DFT results

1. elementary step SiSiSi* + * → Si2* + Si* on Mo(110): harmonic transition-state theory on optB88-vdW//rev-vdW-DF2 (remark: the same calculation in rev-vdW-DF2 missed its lab check on barriers; no saddle, as the path falls straight to the products) log10(k1/s⁻¹), forward step, T = 200 °C 7.6, log10(k1/s⁻¹), forward step, T = 300 °C 8.5, log10(k1/s⁻¹), forward step, T = 400 °C 9.1, common logarithm of the rate constant of the back reaction in s⁻¹ per site, at 300 °C and unit coverages 6.6
2. reaction Ru(MeCp)* + H* → Ru* + MeCpH* on Ru(0001), MeCpH: 1-methylcyclopentadiene: r²SCAN+rVV10//rev-vdW-DF2 (remark: this method puts whole depositions too far uphill) reaction energy E_rxn, non-interacting separate adsorbates 0.74 eV
3. reaction Ti(N(CH3)2)2(NH2)Cl* → Ti(N(CH3)2)2Cl* + NH2* on N/Ti-terminated TiN(100): rev-vdW-DF2 (remark: this method missed its lab check) barrier height from the adsorbed reactant to the transition state 1.56 eV
4. near-interface Mg_Zn plus H in an a-Al2O3/a-InGaZn4O7 stack, 2.4 Å into the a-InGaZn4O7 from interface 1: r²SCAN (remark: one site in one model; not checked against measurements) E_reaction (passivation, H2 reservoir) at EF = E_midgap of amorphous InGaZn4O7, negative for exothermic -1.35 eV
5. dissociative attachment of a free electron to ScH2 (gas phase, products ScH⁻ and H): CCSD(T)//ωB97X-D3(BJ) (remark: not checked against measurements) 0 K thermochemical threshold energy 1.99 eV
6. solid Cu(S2CNMe2)2, molecular crystal in the C2/c structure, primitive cell of 4 formula units: r²SCAN+rVV10//rev-vdW-DF2 (remark: the same calculation in rev-vdW-DF2 missed its lab check on differences between like compounds) static-lattice sublimation energy 159.5 kJ mol⁻¹, enthalpy change on sublimation at 298 K 154.6 kJ mol⁻¹
7. reaction CN* → C* + N* on Ir(111) precovered with 7.8 CH per nm², lateral cell area: 1.03 nm²: r²SCAN+rVV10//rev-vdW-DF2 (remark: the same calculation in rev-vdW-DF2 missed its lab check on clean surfaces' barriers; the barrier may be too high, as the path starts above the reactants' lowest state) barrier height from the adsorbed reactant to the transition state 3.16 eV, activation barrier for the back reaction starting from separately adsorbed products 2.06 eV, ΔΔE_TS (covered − clean, each vs. gas phase) 1.58 eV
8. reduced-density amorphous InGaZnO4 (ρ = 5.24 g cm⁻³), O atom (bonded to 1 In and 2 Zn; 2.64 Å from the defect) at an O vacancy holding two H (charge +2; as one H on metal and a hydroxyl; the missing O was bonded to 2 Ga and 1 Zn; nearest metals Ga at 1.8 Å, Zn at 2.0 Å, Ga at 2.7 Å, Zn at 3.1 Å and Zn at 3.6 Å): HSE06 on r²SCAN geometries (remark: such values missed their lab check; a learned potential made the glass) ¹⁷O QCC (C_Q) 4.20 MHz
9. H at an interstitial site in amorphous In-Zn oxide (In:Zn = 2:1 at. ratio), defect charge -1, H lying 2.51 Å from the closest O and bound to Zn at 1.73 Å and to In at 2.10 and 2.25 Å: r²SCAN (remark: a learned potential made the glass; this method's wavenumbers just missed their lab check) wavenumber of the stiffest harmonic H mode 1242 cm⁻¹, H Bader charge -0.49 e
10. α-GeTe (R3m), interstitial N: HSE (remark: a charge may not be stable; a lower state may be missing; spin-orbit coupling matters here, and is left out; this method missed its lab check) (1-/3-) level relative to the valence band maximum 0.44 eV, (1-/3-) level's depth below the conduction band minimum 0.28 eV
11. amorphous In-Ga-Zn oxide (In:Ga:Zn = 2:1:2), O atom (neighbours Ga at 1.78 Å (which has 4 O), Ga at 1.85 Å (4 O), In at 2.16 Å (6 O); 2.92 Å from the defect) at an O vacancy (charge +2; the missing O was bonded to 1 In and 2 Ga; nearest metals Ga at 2.6 Å, In at 2.7 Å, Ga at 2.8 Å, Zn at 3.3 Å and Ga at 3.3 Å), 1 eV broadening, energy scale calibrated to ZnO's measured peak: r²SCAN with half a core hole (remark: not checked against measurements; a learned potential made the glass) O K-edge XANES peak height (absolute cross section, peak 1 of 3) 0.79 Mb, O K-edge XANES peak height (absolute cross section, 2nd of 3 peaks) 0.93 Mb, oxygen K-edge X-ray absorption cross section at peak 3 of 3 1.19 Mb
12. gas-phase reaction Co(MeCp)(chd) + NH3 → Co(NH2)(chd) + MeCpH, chd: 1,3-cyclohexadiene: transition-state theory on CCSD(T)//PBE0-D3(BJ) (remark: not checked against measurements; the saddle lies below the separated products; a ground state's spin is unsure; a large T1 diagnostic; the products need a change of spin; the barrier from the reactants' complex may be much higher) log10 of the pseudo-first-order rate constant in s⁻¹ at 100 Pa of co-reactant and 200 °C -20.9, log10 of the pseudo-first-order rate constant in s⁻¹ at 100 Pa of co-reactant and 300 °C -16.7, log10 of the pseudo-first-order rate constant in s⁻¹ at 100 Pa of co-reactant and 400 °C -13.7
13. α-AlF3(01-12) with one extra AlF3 formula unit, ligand transfer F* + SiBr4 → Br* + SiFBr3, which hands Br to the added Al atom (originally bonded to 5 F), A = 1.92 nm² per surface cell: r²SCAN+rVV10 zero-point correction to the activation barrier from the adsorbed state -0.02 eV, zero-point energy correction to the transition-state energy, relative to the separated reactants -0.01 eV, ZPE correction to E_ads before reaction 0.01 eV
14. methylated silica glass (SiCOH) with three Si atoms per methyl group (simulation cell Si30C10O55H30), reaction Si-CH3 + HCl → Si-Cl + CH4 of one molecule with one Si-CH3 bond, for one 1.84 Å Si–C bond selected for low product energy, attacked Si coordinated by 3 O and 1 C, leaving C by 3 H and 1 Si, at 111°, 111° and 111° to the breaking bond: transition-state theory on r²SCAN+rVV10 (remark: not checked against measurements; the glass is a bond-switching model; no tunnelling or back reaction) log10 of the pre-exponential factor in s⁻¹ at 900 °C, including the zero-point contribution 11.6
15. AbC BcA-stacked parallel PtSe2-on-SnS2 heterobilayer, anion positions in capital letters, lowest plane first, strained to remove the lattice mismatch: HSE06-D3(BJ) on r²SCAN+rVV10 geometries (remark: not checked against measurements; sensitive to the layer spacing, which this method didn't relax) ΔE_stack vs. AbC AbC 0.93 meV per unit cell
16. 2H-MoSe2, Cr_Mo: DD-RSH-CAM (remark: this method missed its lab check) most positive thermodynamically stable charge state 0.00 e, q_min (lowest stable charge state) -1 e
17. an isolated pair of neutral Mg and Nb atoms, lowest electronic state found, head-on collision, by centre-of-mass energy: scalar-relativistic CCSD(T) (remark: not checked against measurements) distance of closest approach r0 at E = 1 eV 2.146 angstrom, distance of closest approach r0 at E = 3 eV 1.917 angstrom, distance of closest approach r0 at E = 10 eV 1.596 angstrom, distance of closest approach r0 at E = 30 eV 1.300 angstrom, distance of closest approach r0 at E = 100 eV 0.993 angstrom, distance of closest approach r0 at E = 1000 eV 0.4997 angstrom
18. corundum-type Ga2O3, Ta_Ga, +2 charge state, 1 × 10²⁰ defects per cm³, excluding scattering by free carriers, isotropic average: HSE06 (partly with r²SCAN force constants) + T-matrix and Boltzmann transport (remark: the same calculation in r2SCAN missed its lab check on dopants that give free carriers; the defect's scattering is probably a little low) lattice contribution to the thermal conductivity at 200 K 18.4 W/(m·K), lattice contribution to the thermal conductivity at 400 K 9.16 W/(m·K), lattice contribution to the thermal conductivity at 600 K 6.31 W/(m·K)
19. amorphous Ga-Zn oxide (Ga:Zn = 1:1), O atom (neighbours Ga at 1.86 Å (which has 4 O), Ga at 1.91 Å (3 O), Ga at 1.92 Å (4 O); 3.04 Å from the defect) at an O vacancy (charge +1; the missing O was bonded to 1 Ga and 3 Zn; nearest metals Ga at 1.8 Å, Zn at 2.1 Å, Zn at 2.7 Å, Ga at 2.8 Å and Zn at 3.1 Å): HSE06 on r²SCAN geometries (remark: not checked against measurements; a learned potential made the glass; this form is never the stable one in HSE06) Fermi contact coupling A_iso of ¹⁷O -70.9 MHz, smallest-magnitude ¹⁷O A-tensor principal component -62.7 MHz, intermediate-magnitude ¹⁷O A-tensor principal component -63.1 MHz, largest-magnitude ¹⁷O A-tensor principal component -86.9 MHz
20. HfCp(NMe2)3 adsorbed on hydroxylated monoclinic HfO2(-111), with 2.3 terminal OH and 2.3 bridging OH per nm², intact molecule, surface coverage 0.76 nm^-2: r²SCAN+rVV10 (remark: not checked against measurements) energy of adsorption, negative when adsorption is favorable -1.42 eV
21. amorphous In-Zn oxide (In:Zn = 1:2), Zn atom (neighbours O at 1.91, 1.92 and 1.95 Å; nearest metal In at 2.84 Å; 1.73 Å from the defect) at an O vacancy (charge +1; the missing O was bonded to 2 In and 1 Zn; nearest metals Zn at 1.7 Å, In at 1.8 Å, In at 2.3 Å, In at 3.3 Å and Zn at 3.6 Å): HSE06 on r²SCAN geometries (remark: not checked against measurements; a learned potential made the glass; the isotropic part lacks core polarization; this form is never the stable one in HSE06) isotropic ⁶⁷Zn hyperfine coupling constant 132 MHz, smallest-magnitude principal value of the ⁶⁷Zn hyperfine tensor 120 MHz, intermediate-magnitude principal value of the ⁶⁷Zn hyperfine tensor 123 MHz, largest-magnitude principal value of the ⁶⁷Zn hyperfine tensor 152 MHz
22. solid Zr(C7H13N2)2(NEt2)2 (C7H13N2 has SMILES CN=C(C)C=C(C)[N-]C), molecular crystal in the P21/c structure, primitive cell of 4 formula units: rev-vdW-DF2 density ρ 1.271 g/cm3, lattice constant along the unique axis 14.228 angstrom
23. YAl3N4 (Cm, No. 8), Mo_Y, ordered alloy, under the most favorable growth conditions for the defect, Δμ_Mo = 0 eV and Δμ_Y = -2.6 eV relative to the elemental phases: r²SCAN with HSE06 band edges (remark: the host itself is unstable; the chemical potentials are unsure; an unsure finite-size correction; not checked against measurements) formation energy in the +3 charge state with the Fermi level at the valence band maximum -5.54 eV
24. In-substituted wurtzite Al0.83Sc0.17N (8.33% cation-site substitution), no applied stress, one SQS realization with cell contents Al36Sc8In4N48: GGA-PBEsol (remark: the same calculation in r2SCAN+rVV10 missed its lab check) high-frequency relative permittivity ε∞ perpendicular to c 5.19, ε∞,∥ 5.47
25. S* on Ni/Si-terminated NiSi(111), axes b < a < c, 1.3 S atoms/nm², most stable site: rev-vdW-DF2 height of the sulfur atom over the uppermost atoms of the pristine surface 1.06 angstrom, S–Si nearest-neighbour distance 2.21 angstrom, S–Ni nearest-neighbour distance 2.51 angstrom, net Bader charge of S -1.05 e
26. beta-Si3N4, nearest-neighbor C_Si–P_Si pair, charge 0, spin 1/2, about C1 symmetry, nucleus: Si with 4 N at 1.73 to 1.77 Å, 3.0 Å from the atom with the most spin: HSE atomic spin population (Voronoi partitioning) 0.021 electrons, atomic s spin population ρs (PAW sphere) 0.008 electrons, local p-channel spin population (PAW-sphere projection) 0.010 electrons, d contribution to the site's PAW-sphere spin magnetisation 0.002 electrons
27. amorphous SiO2 of low density, one N2 molecule, at one cell's bottleneck, centred 2.66 Å from the nearest atom of the undisturbed glass, closest contact N to O 2.74 Å: r²SCAN+rVV10 (remark: not checked against measurements; the glass is a bond-switching model; what the saddle joins is unconfirmed; the barrier is only a lower bound for its path; one of the path's saddles is unconfirmed, so the barrier may be too low) ETS − E_gas for permeation (TS: highest point of the easiest path through the glass, gas: free-gas reference state) -0.08 eV, diffusion barrier (highest point on the lowest-barrier path through the glass, relative to the lowest-energy site) 0.19 eV, change in the permeation barrier due to zero-point motion 0.03 eV
28. 1H-WS2 monolayer, free-standing, with one top-side S point vacancy and one Re atom, TS for passing through the sheet: r²SCAN+rVV10 vertical displacement from the sheet midplane, upward positive -2.91 angstrom, net Bader charge of Re 0.69 e, Hirshfeld magnetic moment of Re 3.22 Bohr magnetons, total spin moment M_tot 3 Bohr magnetons, distance of closest approach between Re and S atoms 2.24 angstrom, distance of closest approach between Re and W atoms 3.15 angstrom
29. AlN (0001) face with adsorbed fluorine (F/top-layer Al atomic ratio = 0.75), C atom (in C2H6Al; bonded to 3 H and Al) of reacted AlMe2Cl (split into C2H6Al (on Al and F) and Cl (on Al)), θ = 1.00 nm⁻²: PBEsol ΔSCF on r²SCAN+rVV10 geometries (remark: its lab check passed, but had no case like this; the slab has an unscreened polarization field; the slab's own field lowers the top's lines by roughly 0.55 eV against the substrate's; other products may be lower) C 1s core-electron binding energy (CEBE) from the adsorbate-free substrate's vacuum level on a scale anchored to one measured line 289.80 eV
30. HfO2 with the monoclinic P21/c structure, Al acceptors on 12.5% of the cation sublattice, O-site vacancies (3.12%) providing charge compensation, -2% biaxial strain relative to the polar phase's (001) plane, lowest-energy orientation for this phase, one Hf28Al4O62 SQS cell: r²SCAN (remark: not checked against measurements) ⟨ε^S⟩, static relative permittivity 17.4, clamped out-of-plane static dielectric constant with the long axis normal to the film and the 2-fold axis in-plane 14.6, mean optical dielectric constant 4.43, smallest eigenvalue of the static εr tensor at zero strain change 14.4, second-largest principal static permittivity at constant strain 17.4, highest principal component of the static clamped-strain permittivity 20.5
31. m-Hf0.5Zr0.5O2 (-111) slab in vacuum (P21/c, 5 cation layers), Hf and Zr planes interleaved one by one, -1.5% applied biaxial strain, both faces bare: r²SCAN+rVV10 (remark: not checked against measurements) interlayer separation Δz between cation planes 1 and 2 (plane 1 on the higher-vacuum-level side) 3.183 angstrom, interlayer separation Δz between cation planes 2 and 3 (plane 1 on the higher-vacuum-level side) 3.176 angstrom, interlayer separation Δz between cation planes 3 and 4 (plane 1 on the higher-vacuum-level side) 3.178 angstrom, interlayer separation Δz between cation planes 4 and 5 (plane 1 on the higher-vacuum-level side) 3.191 angstrom
32. otherwise clean Si(001)-2×1, band of the bend of GeH bonded to three Si (2 modes per cell) at the reacting site before the step Cl* + H* → HCl(g) (at neighbouring atoms of two dimers in one row (Si-Cl and Ge-H)), 2.4 nm² cell: GGA-PBEsol (remark: not checked against measurements) out-of-plane IR intensity per cell 0.1 km/mol